Calculated properties

formula & symmetry & system & functional & result \\
\hline
ordered W0.75Mo1.25Ta & Imm2, no. 44 & - & rev-vdW-DF2 & theoretical band gap 0.00 eV \\
Sr3OTe2 & P-3m1, no. 164 & - & mBEEF & volume 30.4 Å³ per atom \\
Sr3Mn2O8 & R-3m, no. 166 & - & DFT (r2SCAN) & formation energy -2.55 eV per atom \\
AgCu2Al4 & Cmmm, no. 65 & - & hybrid DFT (HSE06) & density of states within about 0.2 eV of the Fermi level 0.243 states/eV per atom \\
InAuSb2 & Cmmm, no. 65 & - & PBEsol+D3 & density of states within about 0.2 eV of the Fermi level 0.542 states/eV per atom; mean Fermi velocity 7.115 10⁵ m/s \\
LuTaSe4 & P2/c, no. 13 & - & hybrid DFT (HSE06) & volume 24.5 Å³ per atom \\
MgZn2In2O6 & R3m, no. 160 & biaxial ε∥ = -1%, (11-20) plane & DFT (r2SCAN) & volume 12.6 Å³ per atom \\
K2AuCl4 & P4/mmm & - & DFT (PBEsol) & bulk modulus 14 GPa \\